Q: What does r²SCAN+rVV10 with HSE06 band edges give for Te on Zn's site in Zn3Te2Se [Cc] (site 4a at 0.03 0.42 0.02)?
A: The no. of unpaired e⁻ (charge +2) is 0.00, the no. of unpaired e⁻ (charge +1) is 1, the no. of unpaired e⁻ (charge 0) is 0.00, the no. of unpaired e⁻ (charge -1) is 1 and the no. of unpaired e⁻ (charge -2) is 0.00.

Task: estimate the DFT (r2SCAN) result for dilute Y_Ti in Ti4CN3 [Pm-3m] (remark: with a chemical potential of -2.13 eV for the replaced atom).
Answer: solution energy relative to the elemental solute -0.92 eV

Task: estimate the r²SCAN with HSE06 band edges result for Se vacancy in Ag2Ga2Se3S [C2] (site 4c at 0.24 0.24 0.27, in the growth that favours it most).
Answer: formation energy (charge +2, Fermi level at VBM) 0.55 eV, formation energy (charge +1, Fermi level at VBM) 1.81 eV, formation energy (charge 0, Fermi level at VBM) 1.63 eV, formation energy (charge -1, Fermi level at VBM) 2.94 eV and formation energy (charge -2, Fermi level at VBM) 4.60 eV

Q: What does DFT (r2SCAN) give for the (10-11) surface of NiPt [R-3m] (ending in half a plane of Ni over Pt)?
A: The Δz of surface Ni (positive away from the slab center) is -0.24 Å.